formula; symmetry; theory; result
ZnMgCsF6; Imma, #74; HSE06 hybrid DFT; "sizes of the largest moments within atomic spheres (Zn) 0.32 μB; sizes of the largest moments within atomic spheres (F) 0.17 μB"
Cr3CsO8; Pnma, #62; HSE06 hybrid DFT; sizes of the largest moments within atomic spheres (Cr) 2.37 μB